CsCaInS<sub>3</sub> (Cmcm) by r2SCAN+rVV10 -> electron effective mass along [100] 0.25 m_0, c-axis electron effective mass 0.43 m_0, electron effective mass m<sub>e</sub>* along the b direction 0.69 m_0
KTl<sub>5</sub>Cl<sub>6</sub> (C2/m) by r2SCAN+rVV10 -> m<sub>e</sub>* (2° from [001]) 0.42 m_0, electron effective mass m<sub>e</sub>* along the b direction 0.44 m_0, conduction-band effective mass 2° off the bc-plane normal 0.46 m_0
C<sub>10</sub>H<sub>11</sub>Cl<sub>2</sub>NO<sub>2</sub> (Pc) by r2SCAN+rVV10 -> m<sub>e</sub>* (14° from [001]) 10 m_0, conduction-band effective mass 14° off the bc-plane normal 24 m_0, electron effective mass m<sub>e</sub>* along the b direction 24 m_0
SrBrCl (P2<sub>1</sub>/m) by r2SCAN+rVV10 -> electron effective mass m<sub>e</sub>* along the b direction 0.37 m_0, m<sub>e</sub>* (16° from [001]) 0.38 m_0, conduction-band effective mass 16° off the bc-plane normal 0.39 m_0
Tl<sub>3</sub>Y<sub>2</sub>CrS<sub>6</sub> (C2/m) by DFT (r2SCAN) -> c-axis electron effective mass 2.0 m_0, electron effective mass m<sub>e</sub>* along the b direction 2.2 m_0, conduction-band effective mass along the bc-plane normal 2.8 m_0
PtGeAs (Pbca) by DFT (r2SCAN) -> electron effective mass along [100] 0.55 m_0, electron effective mass m<sub>e</sub>* along the b direction 0.87 m_0, c-axis electron effective mass 1.2 m_0
BiSbTe<sub>2</sub>S (R3m) by r2SCAN+rVV10 -> ab-plane effective electron mass 0.11 m_0, c-axis electron effective mass 0.20 m_0
DyYO<sub>2</sub>(CN<sub>2</sub>) (P3m1) by DFT (r2SCAN) -> ab-plane effective electron mass 0.64 m_0, c-axis electron effective mass 1.4 m_0
Sr<sub>2</sub>Ca<sub>2</sub>As<sub>2</sub>O (I4/mmm) by r2SCAN+rVV10 -> ab-plane effective electron mass 0.21 m_0, c-axis electron effective mass 1.0 m_0
Er<sub>2</sub>CI<sub>2</sub> (P-3m1) by r2SCAN+rVV10 -> ab-plane effective electron mass 0.33 m_0, c-axis electron effective mass 3.2 m_0
FeON (I4/mmm) by DFT (r2SCAN) -> ab-plane effective electron mass 4.0 m_0, c-axis electron effective mass 3.6 m_0
Rb<sub>5</sub>NdO<sub>4</sub> (Pmmn) by r2SCAN+rVV10 -> electron effective mass along [100] 0.45 m_0, electron effective mass m<sub>e</sub>* along the b direction 0.46 m_0, c-axis electron effective mass 0.49 m_0
LaTiSbO<sub>6</sub> (Pna2<sub>1</sub>) by DFT (r2SCAN) -> c-axis electron effective mass 1.3 m_0, electron effective mass m<sub>e</sub>* along the b direction 1.5 m_0, electron effective mass along [100] 1.9 m_0
Lu2TiO5 (Pnma) by DFT (r2SCAN) -> electron effective mass m<sub>e</sub>* along the b direction 0.89 m_0, electron effective mass along [100] 11 m_0
Na<sub>2</sub>Zn<sub>3</sub>Cl<sub>8</sub> (R-3m) by DFT (r2SCAN) -> ab-plane effective electron mass 0.39 m_0, c-axis electron effective mass 0.49 m_0
AgGaTeSe (Cc) by r2SCAN+rVV10 -> electron effective mass in a direction tilted 7 degrees from the perpendicular to the ab plane 0.089 m_0, electron effective mass m<sub>e</sub>* along the b direction 0.11 m_0, electron mass 7° off the a-axis 0.11 m_0